Simulation summary

formula & space group & case & functional & result & experiment \\
\hline
Si$_3$C$_5$ & No. 215 & N-for-Si substitution, 1/12 substitution & r2SCAN0 & theoretical gap between the highest occupied and lowest unoccupied levels 0.000 eV & - \\
InAlN2 & Pna21 & - & HSE06@PBE & theoretical smallest direct gap 2.743 eV & Al0.5In0.5N (alloy, wurtzite, P63mc): optical gap 2.56 eV (film, sputtered on sapphire, degenerate n-type 10^20-10^21 cm-3, Burstein-Moss shifted) \\